First-principles data

Ir(CH2CHCH2)(CO) adsorbed on Ir(111) | rev-vdW-DF2 | net charge of the adsorbed species by Bader analysis 0.06 e | adsorption-induced work function change at a coverage of one adsorbate per 1.03 nm² -0.84 eV | highest harmonic vibrational frequency of the adsorbate 3116 cm⁻¹